DFT results

Crystal	Method	Remark	Result
Pa-3 CuS2(100) on Pm-3m SrTiO3(100)	r²SCAN+rVV10	this method failed a lab check: work of separation	work of separation 0.694 J/m²
AlSi on amorphous Al2O3	r2SCAN	a learned potential made the glass	work function of the parted electrode 4.23 eV; unrelaxed work of separation 2.04 J/m²